Calculated properties

1. Al3In5P4Sb4 (R3m): r²SCAN+D3(BJ)-ATM+SOC atomic volume 28 Å³/atom
2. GaNi2Cr (P4/mmm): PBEsol net spin moment 0.9 Bohr magnetons per atom
3. CuFe3PtNi (Pm): BLYP (remark: doubtful: it includes the strain energy of another functional's geometry) formation enthalpy 0.0 eV per atom
4. YSbO4 (I41/amd): MACE-MPA-0 (machine-learned potential) lowest Γ-point phonon frequency excluding acoustic modes (imaginary reported as negative) 67.37 cm^-1
5. Ta4Se3S5 (Cm), 58% unlike-species pairs, Cm ordering: TM (remark: doubtful: it includes the strain energy of another functional's geometry) formation enthalpy -1.0 eV per atom
6. NbSr4Sb3O14 (Cm), (001) biaxial strain, ε = -2%: PBEsol strain-induced change in total energy 10.29 meV atom⁻¹, mean in-plane stress σ∥ (positive = tensile) -5.763 GPa
7. CrW2Se4Te2 (P3m1), external pressure of 8 GPa: HSE03 calculated lowest direct band-gap energy E_dir 1.192 eV
8. double perovskite TaLa2LiO6, external pressure of 3 GPa: vdW-DF-C09 (remark: doubtful) hole effective mass (harmonic mean over directions) 2.246 m₀
9. Be2Si2P3Sb (C2): LDA me* 0.26 m₀
10. Y3PdNiCuSi3 (P-6), +1.2% biaxial strain in the (0001) plane: r²SCAN+rVV10 atomic volume 18 Å³/atom
11. GaSCl (Amm2), (001) biaxial strain, ε = +1.5%: HSE06+D3 me* 0.33 m₀
12. Hf2SnS4Se2 (P3m1), at 0.5 GPa: HSE06+D3 atomic volume 23 Å³/atom
13. SbP5 (Cm): rev-vdW-DF2 formation enthalpy 0.1 eV per atom
14. NbCu3Te4 (I-42m): PBEsol lowest Γ-point phonon frequency excluding acoustic modes (imaginary reported as negative) 40.71 cm^-1
15. W3S2Se2Te2 (P3m1), external pressure of 1.5 GPa: HSE06+D3 unit-cell edge length a 3.279 Å, lattice parameter c 19.90 Å, volumetric mass density 9.218 g/cc, nearest-neighbor distance averaged over all atoms 2.503 Å, minimum first-shell coordination distance d_min of W 2.402 Å, longest W bond length in the first coordination shell 2.685 Å
16. In2Ni2Co2CdMg (P-4m2), external pressure of 6 GPa: PBEsol calculated band gap 0.0 eV
17. Hf2CrSi2 (C2/m), spins ferromagnetic: vdW-DF (remark: doubtful: it includes the strain energy of another functional's geometry) formation enthalpy -0.5 eV per atom
18. Cu4ScGd (Pnnm): SevenNet-l3i5 (machine-learned potential) aggregate shear-wave velocity VS 1.565 km/s, θD^el 205.4 K
19. CdMn3Ge2 (P6/mmm): SevenNet-0 (machine-learned potential) formation enthalpy 0.0 eV per atom
20. Fe3N8 (R-3m), spins parallel: PBEsol net spin moment 0.3 Bohr magnetons per atom
21. NbSn2Al3Ca3O14 (P321): r²SCAN0 calculated lowest direct band-gap energy E_dir 5.974 eV
22. RuMn (Pm-3m): PBEsol+SOC net spin moment 1.5 Bohr magnetons per atom
23. Al2CoAu2MnTi2 (P-4m2): N12 formation enthalpy -0.3 eV per atom
24. modified spinel magnesium orthosilicate, (001) biaxial strain, ε = +2.4%: PBEsol strain-induced change in total energy 10.87 meV atom⁻¹, mean in-plane stress σ∥ (positive = tensile) 7.444 GPa
25. InSeO3F (P-1): MN15 optical absorption threshold at 10 per micron 7.656 eV, optical reflectivity at a wavelength of 589 nm 7.159 %, optical constant n at 589 nm 1.731, optical extinction coefficient at a wavelength of 589 nm 0.000, optical constant n at 193 nm 1.991, optical extinction coefficient at a wavelength of 193 nm 0.000
26. Pb2HgTe3 (Immm): SCAN DOS near EF (about ±0.2 eV) 0.314 states/eV per atom
27. In3Au4La (P4/mmm): TM atomic volume 23 Å³/atom
28. In5GaAs3Sb3 (Pmm2), +1.5% biaxial strain in the (100) plane: r2SCAN atomic volume 31 Å³/atom
29. Mo2SSe2Te (P3m1), (0001) biaxial strain, ε = +3%: rev-vdW-DF2 atomic volume 22 Å³/atom
30. SnAlCuSc (Pmmm): SevenNet-l3i5 (machine-learned potential) formation enthalpy -0.3 eV per atom
31. PtHfSe2Te2 (P-3m1): HSE06 calculated band gap 0.0 eV
32. germanium(II) oxide, freestanding sheet: HSE06 calculated lowest direct band-gap energy E_dir 3.367 eV